DFT results

We ran r2SCAN+rVV10 on a Cr2AlC(0001)/LaN(100) junction (remark: this method failed a lab check: work of separation) and found that its ideal work of separation is 2.29 J m⁻².
When a SrSn(010)/Cu2O(111) junction is calculated with r2SCAN+rVV10 (remark: this method failed a lab check: work of separation), the ideal work of separation is 1.52 J m⁻².
We ran r2SCAN+rVV10 on Pm-3m ThRh3(110) on F-43m NdPdBi(110) (remark: this method failed a lab check: work of separation) and found that its ideal work of separation is 2.89 J m⁻².
We ran r2SCAN+rVV10 with HSE06 band edges on the InP(100)/NaBr(100) interface and found that its band offset VBM(InP) − VBM(NaBr) is 2.77 eV and its band offset CBM(InP) − CBM(NaBr) is -1.19 eV.